| crystal | space group | method | N(E) within ~0.4 eV of E$_{F}$ [states/eV per atom] |
|---|---|---|---|
| InGaAl2Sb4 | P222, no. 16 | GGA-PBEsol | 0.385 |
| Hf$_{3}$Ta$_{3}$BC$_{5}$ | P1 | GGA-PBE | 0.259 |